Calculated properties

At the r²SCAN level, Ti4V2Zn3C3 (space group C2/c) shows a resistivity times mean free path along worst axis of 28.7 ×10⁻¹⁶ Ω m².
According to r²SCAN, Cr2Se3 (space group P-31c) has a resistivity times mean free path along worst axis of 787 ×10⁻¹⁶ Ω m² and a spin polarisation of current of 100 %.